Simulation summary

Compound & Space group & System & Method & Remark & Result \\
\hline
HfO2 & Pca21 & Si on Hf's site next to interstitial H, charge 0, spin 1/2, about C1 symmetry, nucleus: O with 1 Si at 1.64 Å and 2 Hf at 2.19 to 2.21 Å, 1.64 Å from the atom with the most spin & HSE06 hybrid DFT & this charge is never the stable one; the electron may be partly the host's own & isotropic hyperfine interaction with the oxygen-17 nucleus -58.3 MHz; anisotropic ¹⁷O hyperfine coupling constant b (A∥ = a + 2b) -12.6 MHz; spin-up minus spin-down electron count in the atom's Voronoi cell 0.073 electrons; PAW-sphere s spin population of the atom 0.007 electrons; p-orbital spin population in the atom's PAW sphere 0.057 electrons \\
alpha-Al2O3 & R-3c & C on O's site next to Y on Al's site, charge +3, spin 1/2, about C1 symmetry, nucleus: O with 3 Al at 1.81 to 1.92 Å and 1 Y at 2.48 Å, 2.6 Å from the atom with the most spin & PBEsol on HSE06 geometries & - & isotropic hyperfine interaction with the oxygen-17 nucleus -5.98 MHz; anisotropic ¹⁷O hyperfine coupling constant b (A∥ = a + 2b) -3.87 MHz; oxygen-17 quadrupole coupling constant (QCC) 2.41 MHz; spin-up minus spin-down electron count in the atom's Voronoi cell 0.026 electrons \\
monoclinic ZrO2 & - & lead-on-zirconium substitution, charge +1, spin 1/2, about C1 symmetry, nucleus: O with 3 Zr at 2.12 to 2.17 Å and 1 O at 2.31 Å, 2.31 Å from the atom with the most spin & DD-PBE0 on HSE06 geometries & - & isotropic hyperfine interaction with the oxygen-17 nucleus -50.8 MHz; anisotropic ¹⁷O hyperfine coupling constant b (A∥ = a + 2b) -62.8 MHz; oxygen-17 quadrupole coupling constant (QCC) -6.40 MHz; spin-up minus spin-down electron count in the atom's Voronoi cell 0.394 electrons \\
ordered Hf0.5Zr0.5O2 & No. 7 & complex formed by a tantalum-on-hafnium substitution and a lanthanum-on-zirconium substitution, polar orthorhombic phase, Hf and Zr in alternate (001) planes, charge -1, spin 1/2, about C1 symmetry, nucleus: O with 1 Hf at 2.07 Å, 2 Zr at 2.19 to 2.20 Å and 1 Ta at 2.30 Å, 2.3 Å from the atom with the most spin & DD-PBE0 on HSE06 geometries & - & isotropic hyperfine interaction with the oxygen-17 nucleus 0.17 MHz; anisotropic ¹⁷O hyperfine coupling constant b (A∥ = a + 2b) -3.25 MHz; spin-up minus spin-down electron count in the atom's Voronoi cell 0.033 electrons \\